1. Bi2Sn2Te2S3 (P-3m1), 119Sn Mössbauer spectrum: r²SCAN+rVV10 Sn Mössbauer shift δ (w.r.t. CaSnO3 or SnO2) 3.84 mm/s, Sn quadrupole splitting -0.04 mm/s, principal component of the electric field gradient at the tin site 0.46 ×10²¹ V/m², asymmetry parameter of the electric field gradient at Sn 0.00
2. tetragonal Sn5As4S (I4/mmm, no. 139): r²SCAN N(E_F) 0.39 per eV per atom